DFT results

Calculations on Ba3Tm4O9 (R3, rhombohedral) with r2SCAN yield a formation energy from the elements of -3.57 eV per atom. With HSE06+D3, we obtain for LaSbS3 (P21/c) a formation energy from the elements of -1.38 eV per atom.